crystal	space group	system	method	remark	result
LiAgAl2S4	I-4	neutral native aluminum interstitial, simulation box of 32 atoms	r2SCAN+D3(BJ)	-	calculated largest eigenvalue gap in the neighborhood of the Fermi level 1.368 eV; calculated energy gap between occupied and unoccupied states 0.000 eV
Li2MgI4	Cmmm	Te substituting for I (5-fold site), 1 in 16	HSE06 hybrid DFT	-	calculated largest eigenvalue gap in the neighborhood of the Fermi level 2.522 eV; calculated energy gap between occupied and unoccupied states 1.168 eV; net spin magnetic moment per cell 1 Bohr magnetons; maximum local spin moment 0.497 Bohr magnetons
CsCuS	Cmcm	-	DD-RSH-CAM	-	calculated largest eigenvalue gap in the neighborhood of the Fermi level 4.295 eV; calculated energy gap between occupied and unoccupied states 4.295 eV
SnHgS2	P-3m1	-	r2SCAN meta-GGA	-	calculated largest eigenvalue gap in the neighborhood of the Fermi level 0.301 eV; calculated energy gap between occupied and unoccupied states 0.301 eV
tavorite LiCoSO4F	-	bismuth on the cobalt site (site 1 of 2), substitution level 1/4	DFT (PBEsol)	doubtful	calculated largest eigenvalue gap in the neighborhood of the Fermi level 0.768 eV
ordered CdSe0.75Te0.25	Pc	antimony on the tellurium site, substitution level 1/4	HSE06 hybrid DFT	-	calculated largest eigenvalue gap in the neighborhood of the Fermi level 0.822 eV; calculated energy gap between occupied and unoccupied states 0.000 eV
Mg2Cd4S3Se3	P3m1	tellurium on the selenium site (next to 4 Cd), substitution level 1/12	WC	-	calculated largest eigenvalue gap in the neighborhood of the Fermi level 0.739 eV; calculated energy gap between occupied and unoccupied states 0.739 eV
CaIn2SnO6	R3	neutral interstitial hydrogen, simulation box of 30 atoms	HLE16	-	calculated largest eigenvalue gap in the neighborhood of the Fermi level 2.421 eV; calculated energy gap between occupied and unoccupied states 0.000 eV
ordered Cd0.8Hg0.2S0.2Se0.8	Imm2	-	HSE06 hybrid DFT	-	calculated largest eigenvalue gap in the neighborhood of the Fermi level 1.214 eV; calculated energy gap between occupied and unoccupied states 1.214 eV
Si2CN4	Aea2	germanium on the carbon site, substitution level 1/4	HSE06 hybrid DFT	-	calculated largest eigenvalue gap in the neighborhood of the Fermi level 4.316 eV; calculated energy gap between occupied and unoccupied states 4.316 eV
Lu2Ti2O7	C2/m	lanthanum on the lutetium site, substitution level 1/6	PBE0	-	calculated largest eigenvalue gap in the neighborhood of the Fermi level 6.374 eV; calculated energy gap between occupied and unoccupied states 6.374 eV
BaTeI	C2/m	-	r2SCAN meta-GGA	-	calculated largest eigenvalue gap in the neighborhood of the Fermi level 1.237 eV; calculated energy gap between occupied and unoccupied states 1.237 eV
Ba6PtS5	C2/m	neutral sulfur vacancy (site 3 of 3), simulation box of 36 atoms	DSH	-	calculated largest eigenvalue gap in the neighborhood of the Fermi level 2.773 eV
MnHfF6	Fm-3m	neutral Mn vacancy, 32-atom cell	HSE06 hybrid DFT	-	calculated largest eigenvalue gap in the neighborhood of the Fermi level 3.778 eV; calculated energy gap between occupied and unoccupied states 0.000 eV; net spin magnetic moment per cell 13 Bohr magnetons; maximum local spin moment 4.124 Bohr magnetons
BaAu2SnS4	I222	chlorine on the sulfur site, substitution level 1/16	DD-r2SCANH	doubtful	calculated largest eigenvalue gap in the neighborhood of the Fermi level 1.382 eV
ScOI	-	fluorine on the oxygen site (site 2 of 2) in a sheet, substitution level 1/8	DFT (PBEsol)	doubtful: the moment doesn't fit the electron count, so bands are partly filled on this k-mesh	calculated largest eigenvalue gap in the neighborhood of the Fermi level 1.958 eV; calculated energy gap between occupied and unoccupied states 0.000 eV